{"compound": "Ag5Cr2Cl12", "space_group": "C2/m, No. 12", "method": "r2SCAN+U", "mean Bader charge (Ag) [e]": 0.68, "mean Bader charge (Cr) [e]": 1.66, "mean Bader charge (Cl) [e]": -0.56}
{"compound": "Rb3K4O2I3", "space_group": "Immm, No. 71", "method": "r2SCAN+rVV10", "electron mass (along b) [m_e]": 0.32, "electron mass (along a) [m_e]": 0.38, "electron mass (along c) [m_e]": 0.39}
{"compound": "ScH2Br", "space_group": "R-3m, No. 166", "method": "r2SCAN+rVV10", "electrons per atom (filled shells, Sc 3d)": 1.8, "band centre from the valence band top (filled shells, Sc 3d) [eV]": -4.58, "electrons per atom (filled shells, H 1s)": 1.2, "band centre from the valence band top (filled shells, H 1s) [eV]": -5.40, "electrons per atom (filled shells, Br 4p)": 5.3, "band centre from the valence band top (filled shells, Br 4p) [eV]": -4.60}
{"compound": "Sc3Rh4Cu", "space_group": "R-3m, No. 166", "method": "DFT-r2SCAN", "colour CIELAB (L*)": 76, "colour CIELAB (a*)": 3, "colour CIELAB (b*)": 7, "colour CIELAB (C*)": 7}
{"compound": "Cs3LiPu2Br9", "space_group": "P-3m1, No. 164", "method": "r2SCAN+U", "field gradient Vzz (Li) [×10²¹ V/m²]": 0.01}
{"compound": "U3Ru4Al12", "space_group": "P63/mmc, No. 194", "method": "DFT-r2SCAN", "mean Bader basin volume (U) [Å³]": 22.1, "mean Bader basin volume (Ru) [Å³]": 33.1, "mean Bader basin volume (Al) [Å³]": 9.9}
{"compound": "C11H10Cu2I2N2S", "space_group": "P-1, No. 2", "method": "r2SCAN+rVV10", "mean Bader basin volume (N) [Å³]": 13.0, "mean Bader basin volume (H) [Å³]": 6.5, "mean Bader basin volume (Cu) [Å³]": 14.5, "mean Bader basin volume (C) [Å³]": 10.4, "mean Bader basin volume (S) [Å³]": 18.0, "mean Bader basin volume (I) [Å³]": 48.1}
{"compound": "ScRu2Bi", "space_group": "Fm-3m, No. 225", "method": "DFT-HSE06", "calculated band gap with spin-orbit coupling [eV]": 0.00}